r2SCAN gives ScBi3As4O16 (P2) a ΔHf of -1.6 eV per atom.